Simulation summary

| Formula | Symmetry | Theory | Lowest q = 0 optical phonon frequency ν_opt (minus sign if imaginary) [1/cm] |
|---|---|---|---|
| PtPd3Ni4 | I4/mmm | EAM (force field) | 95.01 |